Calculated properties

bilayer of MoSSe (S-Mo-Se from the bottom) on WSe2 midway between AbA BcB and AbA CaC stacking, atomic planes listed from the bottom, A/B/C for anions, layers strained to share one in-plane unit cell; DFT-LDA (remark: not checked against measurements); relative energy with respect to AbA BcB stacking: 26.39 meV per unit cell; van der Waals gap (distance between facing atomic planes): 3.096 angstrom; electrostatic potential step Δφ across the slab (vacuum above minus below): 564.0 mV
bilayer of WSSe (Se-W-S from the bottom) on WSSe (S-W-Se from the bottom) in AbA AbA stacking, site order: bottom to top, uppercase = anion; DFT-LDA (remark: not checked against measurements); relative energy with respect to AbA BcB stacking: 60.72 meV per unit cell; van der Waals gap (distance between facing atomic planes): 3.829 angstrom